compound, space group, case, method, result
hexagonal LiH (lithium hydride), "P6_3/mmc, no. 194", "temperature: 600, bands: hse06, carriers: holes, doping: 20", "strained cells' levels (r²SCAN, without spin-orbit coupling)", holes' deformation potential 1.5 eV
triclinic Hg2MoO4·H2O, "P-1, no. 2", non-spin-polarized, r²SCAN+rVV10, volume 13.5 Å³ per atom
tetragonal SnBrF3, "I4mm, no. 107", -, rev-vdW-DF2, volume 21.6 Å³ per atom
monoclinic OsSiTe, "P2/m, no. 10", -, HSE06 hybrid DFT, theoretical band gap 0.00 eV